Calculated properties

crystal; space group; case; theory; electron affinity (EA) [eV]
PbO; #129; sheet, 4 layers; HSE06@PBE; 2.6